Computed values

rev-vdW-DF2 predicts that atomic hydrogen adsorbed on ruthenium (0001) with NH preadsorbed at 5.9 per nm² (lateral cell area: 1.02 nm²) (remark: this method missed its lab check on clean surfaces) has a H2(g)-referenced formation energy of -0.57 eV and a shift in adsorption energy vs. the clean surface (positive if weaker) of 0.05 eV.
RPBE//rev-vdW-DF2 predicts that BBB adsorbate on the silicon-terminated (112) face of tetragonal-phase WSi2 (remark: the same calculation in rev-vdW-DF2 missed its lab check) has a formation energy referenced to gas-phase BH3 and H2 of -1.41 eV.
rev-vdW-DF2 gives CH3C(CH2)NC adsorbed on the Ni/Si termination of NiSi(111) (remark: this method missed its lab check; the surface itself rearranges) a ΔE_form with CH4, NH3 and H2 gases as the energy reference of 3.97 eV.
RPBE//rev-vdW-DF2 predicts that BH2 on O/Mo(110) at an O precoverage of 8.0 atoms/nm² (lateral cell area: 1.12 nm²) (remark: the same calculation in rev-vdW-DF2 missed its lab check on clean surfaces) has a formation energy referenced to gas-phase BH3 and H2 of -1.26 eV and a shift in adsorption energy vs. the clean surface (positive if weaker) of 0.79 eV.
r2SCAN+rVV10//rev-vdW-DF2 predicts that Rh(C2H4)F5 adsorbed on Al/Rh-terminated RhAl(110) (remark: the same calculation in rev-vdW-DF2 missed its lab check; some starts fell apart, so it may be short-lived) has a reaction energy to form it from solid rhodium and gaseous CH4, HF and H2 of 1.44 eV.
HSE06 predicts that N on O's site in amorphous In-Ga-Zn oxide (In:Ga:Zn = 5:1:3) (at an O site originally bonded to Zn at 1.99 Å, In at 2.08 Å, Zn at 2.12 Å, In at 2.19 Å, Fermi level at the conduction band minimum, against ½N2 and ½O2) (remark: a learned potential made the glass; not checked against measurements, and a related check on crystals missed; a single hole may be bound too weakly; one site in one model; may include the glass's own relaxation) has a defect formation energy, q = 0 of 4.56 eV.
optB88-vdW//rev-vdW-DF2 gives atomic H adsorbed on Rh(111) precovered with 2.5 acac per nm² (1.57 nm² cell, acac: acetylacetonate) (remark: the same calculation in rev-vdW-DF2 missed its lab check on clean surfaces) a H2(g)-referenced formation energy of -0.20 eV.
optB88-vdW//rev-vdW-DF2 predicts that SiH3SiH2SiH2 adsorbed on Si-terminated PtSi(011) (axes b < a < c) (remark: the same calculation in rev-vdW-DF2 missed its lab check) has a formation energy referenced to gas-phase SiH4 and H2 of -1.08 eV.
r2SCAN+rVV10//rev-vdW-DF2 gives CHNH adsorbed on the Hf/N termination of HfN(100) (remark: the same calculation in rev-vdW-DF2 missed its lab check; the program warned about an electronic state) a ΔE_form with CH4, NH3 and H2 gases as the energy reference of 0.95 eV.
optB88-vdW//rev-vdW-DF2 predicts that Mo/N-terminated β-Mo2N(001) with adsorbed Mo(NH)Cl4 (remark: the same calculation in rev-vdW-DF2 missed its lab check; some starts fell apart, so it may be short-lived) has a reaction energy to form it from solid molybdenum and gaseous HCl, NH3 and H2 of -7.05 eV.
RPBE//rev-vdW-DF2 predicts that atomic Si adsorbed on Si-terminated C54-TiSi2(111) (remark: the same calculation in rev-vdW-DF2 missed its lab check; the surface itself rearranges) has a formation energy referenced to gas-phase SiH4 and H2 of 0.25 eV.
RPBE//rev-vdW-DF2 predicts that Al(CH3)Cl surface species on an Al3Ta(110) slab with aluminum termination (remark: the same calculation in rev-vdW-DF2 missed its lab check) has a reaction energy to form it from solid aluminum and gaseous CH4, HCl and H2 of -0.86 eV.
RPBE//rev-vdW-DF2 predicts that SiH2N(C(CH3)(NCH3))(CH3) on a (111)-oriented Ni surface (remark: the same calculation in rev-vdW-DF2 missed its lab check) has a formation energy w.r.t. CH4(g) + NH3(g) + SiH4(g) + H2(g) of 4.55 eV.
HISS predicts that an interstitial N2 molecule in 2:1:1 amorphous In-Ga-Zn oxide (ratio In:Ga:Zn) (EF = E_CBM, with respect to N2(g), site bordering a void, geometry at charge 0: N2 molecule, both N atoms without metal bonds) (remark: a learned potential made the glass; not checked against measurements; without dispersion; one site in one model) has a defect formation energy, q = 0 of 1.12 eV.
rev-vdW-DF2 gives cyclo[CH2CH2CH2CHCHCH]/Mo3Si(110) adsorption system (Si-terminated surface) (remark: this method missed its lab check) a formation energy referenced to gas-phase CH4 and H2 of 4.59 eV.
r2SCAN predicts that oxygen interstitial defect in amorphous In-Ga-Zn oxide of metal composition In:Ga:Zn = 3:1:1 (site giving a peroxo group in the 0 state, bound through one O to two In at 2.19 and 2.25 Å and through the other to Zn at 2.05 Å and In at 2.23 Å, EF at the CB edge, μ_O taken from ½O2) (remark: a learned potential made the glass; not checked against measurements, and a related check on crystals missed; a single hole may be bound too weakly; one site in one model) has a defect formation energy, q = -1 of 0.45 eV.